[OFR2] HgWO4 (space group C2/c), Ga substituting for Hg, 1 in 4 (remark: doubtful: it includes the strain energy of another functional's geometry): substitution energy = -1.42 eV
[HSE] tetragonal Pt4PdCu4 (space group I4/mmm), (100) facet, 8.0 Å film: electronic density of states near the Fermi level (within about 0.2 eV) = 0.400 states/eV per atom